HSE06 on r²SCAN+rVV10 geometries run on tetragonal (P42/nmc) ZrO2 with Y on 12.5% of the cation sites and compensating vacancies on 3.12% of the O sites, clamped to the polar phase's (001) plane at +2% biaxial strain, in its own lowest orientation, one quasi-random Zr28Y4O62 cell (remark: not checked against measurements; a more distorted form of the stress-free polar phase is lower; the tetragonal cell is distorted, and is tetragonal only on average) finished: highest filled level relative to the polar Pca21 film's (aligned at the anions) = -0.04 eV, lowest empty level relative to the polar Pca21 film's (aligned at the anions) = 0.39 eV
HSE06 on r²SCAN+rVV10 geometries run on monoclinic (P21/c) ZrO2 with Nd on 6.25% of the cation sites and compensating vacancies on 1.56% of the O sites, clamped to the polar phase's (111) plane at +2% biaxial strain, in its own lowest orientation, one quasi-random Zr30Nd2O63 cell (remark: not checked against measurements; 4f levels left out) finished: highest filled level relative to the polar Pca21 film's (aligned at the anions) = -0.17 eV, lowest empty level relative to the polar Pca21 film's (aligned at the anions) = -0.05 eV
HSE06 on r²SCAN+rVV10 geometries run on Y,Ta-codoped polar orthorhombic Hf0.5Zr0.5O2 (Pca2₁) with 6.25% Y and 6.25% Ta on the cation sites, -2% biaxial strain relative to the polar phase's (001) plane, lowest-energy orientation for this phase, one Hf14Zr14Y2Ta2O64 SQS cell (remark: not checked against measurements) finished: highest filled level relative to the polar Pca21 film's (aligned at the anions) = -0.05 eV, lowest empty level relative to the polar Pca21 film's (aligned at the anions) = -0.07 eV